Simulation summary

Mo(110) surface with a 1/2 ML (2×1) oxygen overlayer in threefold sites, C atom (in C3H8N; bonded to 3 H and N) of reacted Zr(NEtMe)4 (split into C9H24N3Zr (on Mo and O) and C3H8N (on Mo)), 0.55 nm⁻² coverage
functional: r2SCAN ΔSCF on r2SCAN+rVV10 geometries
remark: its lab check passed, but had no case like this; other products may be lower
C 1s BE (vs. EF, one-point calibration to experiment): 284.95 eV

Si(100)-(2×1), with one Cl on each dimer atom, etch step (*Si)2CCl2 + Cl(g) → (*Si)CCl3 + *Si• (Cl• breaking the C-Si back bond, from the C side; once the site has reacted with 1 Cl2; C in place of the reacting Si atom), 1.18 nm² cell
functional: HSE06-D3(BJ)//r2SCAN+rVV10
remark: not checked against measurements; includes the strain of a crowded layer; other bonds change too; without the halogen atom's spin-orbit coupling
product energy with respect to the separated reactants: -2.64 eV